DFT results

| formula | symmetry | case | method | remark | result |
|---|---|---|---|---|---|
| a shorted capacitor of tetragonal (P4mm) PbTiO3 (001) between SrO-ended SrRuO3(001) electrodes | - | 17 cation planes thick, ending in TiO2, at -3% biaxial strain, cubic perovskite SrRuO3 strained to fit the film, abrupt single-domain model | r2SCAN+rVV10 | the same calculation in HSE06 missed its lab check; sensitive to spin; carriers spilled into the film in r2SCAN+rVV10, so barriers and fields reflect a pinned band edge, not the interface | electron Schottky barrier height with polarization pointing away from the interface 2.26 eV; n-type SBH (polarization into the interface) -0.57 eV; EF − EV at the interface that the polarisation points away from -0.24 eV; hole barrier height for polarization directed toward the interface 2.59 eV |
| 4H-SiC | P63mc | B-on-Si substitution neighboring a F-on-C substitution, 4H polytype, charge +2, on the Si site with 4 C at 1.88 to 1.89 Å and the C site with 4 Si at 1.88 to 1.90 Å, atom: F with 3 Si at 1.93 to 2.33 Å, part of the defect | HSE06 ΔSCF on r2SCAN geometries | such values missed their lab check, which had only other elements | F 1s core-level binding energy shift relative to substitutional F on the C site in charge state +1 0.59 eV |
| bulk AlF3 crystal | R-3c | etch reaction AlF3(s) + 3 NH3(g) → Al(NH2)3(g) + 3 HF(g) | rev-vdW-DF2//r2SCAN+rVV10 | only r2SCAN+rVV10 has a lab check's verdict | overall ΔE per removed atom 5.78 eV |
| gaseous HfCl | - | name: hafnium monochloride | ωB97M-V without VV10//ωB97X-D3(BJ) | - | dipole moment 1.99 D |
| a-InGaZnO4 cooled at a rate of 3 × 10¹² K/s | - | O atom (bonded to 1 In, 1 Ga and 1 Zn; 2.60 Å from the defect) at an O vacancy holding two H (charge +2; as one H on metal and a hydroxyl; the missing O was bonded to 3 Ga; nearest metals Ga at 1.6 Å, Ga at 2.1 Å, Ga at 2.7 Å, Ga at 2.9 Å and In at 3.4 Å) | DFT-r2SCAN | such values missed their lab check; a learned potential made the glass; includes a lasting rearrangement of the glass | ¹⁷O quadrupolar coupling constant C_Q 6.10 MHz; quadrupole asymmetry parameter η 0.32 |
| amorphous indium gallium zinc oxide with an atomic ratio of In:Ga:Zn = 5:1:6 | - | O atom (bonded to 2 In and 1 Zn; 3.73 Å from the defect) at interstitial H (charge -1; as a hydroxyl; nearest metals In at 2.5 Å, In at 2.6 Å, Zn at 2.6 Å, Zn at 2.7 Å and In at 2.9 Å) | LAK on r2SCAN geometries | such values missed their lab check; a learned potential made the glass; it may ionize in a larger cell; metals trap two of the electrons, and in HSE06 such forms are almost never as stable as charge +1; includes a lasting rearrangement of the glass | ¹⁷O quadrupolar coupling constant C_Q 3.03 MHz |
| clean Cu(111) surface | - | surface Cu atom (bonded to 9 Cu, and to I of the adsorbate; level with the adsorbate-free surface's top heavy atom; one of 6 alike) beside reacted I2 (split into 2 × I (on Cu)), coverage = 1.14/nm2 | PBEsol ΔSCF on r2SCAN+rVV10 geometries | its lab check passed, but had no case like this; other products may be lower | EB(Cu 2p3/2) (EF = 0, calibrated to one experimental line) 932.70 eV; Cu 2p3/2 binding energy shift relative to the substrate peak -0.11 eV |
| the gas-phase dissociative ionization e⁻ + Sn(SH)3 → Sn(SH)2 + SH⁺ + 2 e⁻ | - | - | CCSD(T)//ωB97X-D3(BJ) | not checked against measurements | 0 K thermochemical threshold energy 11.54 eV |
| non-crystalline Al2O3 layer over a non-crystalline InGaZnO4 underlayer | - | model's 8 Ga atoms bonded to five O in the amorphous InGaZnO4 in a stack | PBEsol on HSE06 geometries | atoms' shifts narrowly missed their lab check; one small model of the interface | mean initial-state Ga 2p binding energy shift relative to the average in the amorphous InGaZnO4 interior -0.07 eV; minimum Ga 2p binding-energy shift in the initial-state approximation, referenced to the mean line inside the amorphous InGaZnO4 layer -0.38 eV; Ga 2p ΔBE_max (initial state, vs. a-InGaZnO4 interior mean) 0.20 eV |
| bromine adatom layer on the TiN(100) surface exposing both nitrogen and titanium | - | lateral cell area: 1.07 nm² | rev-vdW-DF2 | not checked against measurements | E_f per adsorbate at 0.9 nm⁻² (average, referenced to Br2(g)) -2.24 eV; E_f per adsorbate at 1.9 nm⁻² (average, referenced to Br2(g)) -2.15 eV; E_f per adsorbate at 2.8 nm⁻² (average, referenced to Br2(g)) -2.09 eV; E_f per adsorbate at 3.7 nm⁻² (average, referenced to Br2(g)) -2.04 eV; E_f per adsorbate at 5.6 nm⁻² (average, referenced to Br2(g)) -1.93 eV; E_f per adsorbate at 6.5 nm⁻² (average, referenced to Br2(g)) -1.85 eV |
| hcp Ru | P63/mmc | substitutional Al dopant | DFT-r2SCAN | the same calculation in PBEsol missed its lab check | lowest eigenvalue of the elastic dipole tensor (positive for lattice expansion) 0.2 eV; intermediate eigenvalue of the elastic dipole tensor (positive for lattice expansion) 0.2 eV; P1 (elastic dipole principal values ordered P1 ≥ P2 ≥ P3, positive for dilatation of the crystal) 3.9 eV |
| first transition state in the aqueous cleavage of the Si-O bond of Si(NH2)3-OSiH3 (a cluster model of silicon oxynitride) by water (helped by H3PO4) | - | 3 further explicit waters, etchant at 1 mol/L, associative path; at this point: Si-O forms | ωB97M-V/SMD//B3LYP-D4 | - | Si(central)–O(leaving) Wiberg index 0.68; q_IAO(central Si) 1.80 e; IAO-derived partial atomic charge on the O being displaced -1.02 e; Wiberg bond order of the Si–O bond being formed 0.21 |
| one In atom on free-standing pristine monolayer 1T-ZrS2 | - | where it lands | r2SCAN+rVV10 | this method missed its lab check | perpendicular distance from the mid-plane of the sheet 3.45 Å |
| loss of one O atom from adsorbed WO2I to the W(110) surface, leaving WOI* and O* | - | - | RPBE//rev-vdW-DF2 | the saddle has no imaginary mode on a rigid slab | energy barrier for the surface reaction from the adsorbed initial state 0.44 eV |
| interstitial H in amorphous In-Ga-Zn oxide (In:Ga:Zn = 4:1:1) | - | mean over sites, Fermi level at the conduction band minimum, against ½H2 | DFT-HSE06 | a learned potential made the glass; not checked against measurements | E_f (q = +1) -0.95 eV; formation energy of the defect with charge -1 (non-hydride configurations excluded at charge -1) 1.31 eV |
| gas-phase ion-pair formation e⁻ + GeCl(NMe2)2 → GeCl(NMe2)⁺ + NMe2⁻ + e⁻ | - | - | PBE0-D3(BJ)//ωB97X-D3(BJ) | not checked against measurements | 0 K thermochemical threshold energy 8.77 eV |